At the PBE+D3(BJ) level, cubic CsPbCl3 in Pm-3m shows a ΔEf of -1.65 eV atom⁻¹.
At the PBEsol level, the (11-20) surface of AlGaPSb in R3m (8.3 Å film) (remark: doubtful: it includes the strain energy of another functional's geometry) shows a specific surface energy of 0.62 J/m^2.
At the revPBE level, the (11-20) surface of Al2NP in P3m1 (7.0 Å film) (remark: doubtful: it includes the strain energy of another functional's geometry) shows a specific surface energy of 0.25 J/m^2.
At the r2SCAN level, the (100) surface of Cu3Ti-type Cu3Sn (8.5 Å film) (remark: doubtful: it includes the strain energy of another functional's geometry) shows a specific surface energy of 0.97 J/m^2.
At the PBEsol level, the (11-20) surface of AlMoNb in P3m1 (9.0 Å film) shows a computed band gap of 0.00 eV.
According to HSE06@PBE, yellow thallium iodide has a computed maximum gap around the Fermi energy of 2.746 eV and a computed occupied-unoccupied gap of 2.746 eV. Experiment gives it a band gap of 2.79 eV.
According to r2SCAN, the (11-20) surface of AlCNbTi in P-6m2 (4.6 Å film) has a specific surface energy of 2.64 J/m^2.
At the SevenNet-0+D3(BJ) (machine-learned potential) level, AlAs6Ga4In in Cm shows a B0 of 63 GPa.